Calculated properties

| compound | space group | system | theory | result |
|---|---|---|---|---|
| TiCrMn2Rh12 | I4/mmm | - | r2SCAN | ρ_calc 10.86 g/cc; mean nearest-neighbor separation 2.680 Å; lattice parameter a 7.620 Å; unit-cell parameter c 7.606 Å; avg. NN distance at the Ti site (12 neighbors) 2.694 Å |
| As2CaGe | I-42d | at 0.5 GPa | PET-OMAD-S (machine-learned potential) | average volume per atom 24.8 Å^3/atom |
| Nb2W7 | P-3m1 | - | PET-OMat-S (machine-learned potential) | lowest optical-branch frequency at the BZ center (negative for an imaginary mode) 109.1 1/cm |
| Al9CoRuTa | R3 | - | r2SCAN | net magnetization 0.16 μ_B/atom |
| Al4S3Se | P1 | at the lattice parameters of Ga4SeS3 | MGGAC | mh* (harmonic average over directions) 0.607 m0 |
| Hf3Nb3Pt2 | Pmm2 | - | PBEsol | density of states within about 0.2 eV of the Fermi energy 0.651 states/eV per atom; G_VRH 89.31 GPa; Young's modulus (Voigt–Reuss–Hill average) 231.7 GPa; Poisson's ratio (Voigt–Reuss–Hill average) 0.297; polycrystalline longitudinal sound velocity 4.707 km/s; isotropic aggregate VS 2.528 km/s |
| Ge4Hf3Ni4 | Immm | - | vdW-DF3-opt1 | average volume per atom 14.5 Å^3/atom |
| Al2LaLi3 | P6/mmm | - | HSE06 | computed band gap Eg 0.00 eV |